We ran PBEsol on CuGaSe$_4$Sn (I$\bar{4}$) (-2% biaxial strain in the (001) plane) and found that its strain energy E$_s$ is 3.836 meV per atom and its ⟨σ$_∥$⟩ (tension positive) is -1.250 GPa.
When Co$_3$Si (P6$_3$/mmc) (+1% uniaxial strain along [0001]) is calculated with BEEF-vdW, the average DOS within approximately ±0.2 eV of the Fermi level is 1.152 states/eV per atom, the strain energy E$_s$ is 1.227 meV per atom and the uniaxial stress (tension positive) is 3.936 GPa.
We ran MACE-MPA-0 (machine-learned potential) on HfO$_6$PbSn$_2$ (P4mm) (remark: without LO-TO splitting) and found that its highest Γ-point phonon frequency is 684 cm-1.
We ran r2SCAN on double perovskite CoFeLa$_2$O$_6$ (R$\bar{3}$) (-0.75% uniaxial strain along [0001]) and found that its maximum site-projected spin moment is 3.931 μ_B, its strain energy E$_s$ is 0.571 meV per atom and its uniaxial stress (tension positive) is -1.931 GPa.
We ran HSE06 on Al$_5$Co$_2$RhRu$_2$ (P4/mmm) and found that its compression modulus is 211 GPa.
We ran PET-OMat-S (machine-learned potential) on C$_5$Si$_4$Sn (R3m) (remark: without LO-TO splitting) and found that its highest Γ-point phonon frequency is 913 cm-1.
When Lu2FeGaC (P4/mmm) is calculated with r2SCAN, the ΔH$_f$ is -0.42 eV atom⁻¹.
We ran HSE06 on KBaP (F-43m) (+2.4% biaxial strain in the (110) plane) and found that its effective mass of electrons is 0.26 m₀.
When Cd4HgSe2Te3 (R3m) (at 1 GPa) is calculated with GAM, the average volume per atom is 34.8 Å³/atom.
We ran HSE06 on Fe$_3$B (triiron boride) (I$\bar{4}$2m) (-3.6% biaxial strain in the (100) plane, other dimensions held) and found that its average DOS within approximately ±0.4 eV of the Fermi level is 0.304 states/eV per atom, its degree of spin polarisation around E$_F$ is -33.66 % and its maximum site-projected spin moment is 2.961 μ_B.
We ran WC on Ni$_2$ScSi$_3$ (I4/mmm) and found that its average DOS within approximately ±0.4 eV of the Fermi level is 0.480 states/eV per atom.
When Au$_3$Ca$_2$Ga$_4$Ni (P$\bar{4}$m2) is calculated with rVV10 (remark: doubtful: it includes the strain energy of another functional's geometry), the ΔH$_f$ is -0.49 eV atom⁻¹.
We ran PBEsol on CGe$_3$Si$_2$ (Cm) and found that its ΔH$_f$ is 0.26 eV atom⁻¹.
We ran r2SCAN on Al$_6$As$_5$BP$_2$ (Imm2) and found that its mass per unit volume is 3.472 g cm⁻³, its mean NN distance is 2.367 angstrom, its a is 3.861 angstrom, its lattice parameter b is 3.870 angstrom, its cell length c is 39.00 angstrom and its mean distance d$_{avg}$ of the 4 nearest atoms from the B site is 2.219 angstrom.
We ran PBEsol on Bi$_2$LiNaTe$_4$ (P2/m) and found that its compression modulus is 31 GPa.
When AgCuGeHgTe$_4$ (I$\bar{4}$) (+1.6% uniaxial strain along [110]) is calculated with B3LYP, the theoretical E$_g$ is 0.42 eV.